First-principles data

1. monoclinic Ba₃Mg₃Au₆Zn₂Cd (C2): DFT-LDA (remark: doubtful: it includes the strain energy of another functional's geometry) mixing enthalpy with respect to C2 BaMgAu₂Zn and C2 BaMgAu₂Cd 3.955 meV per atom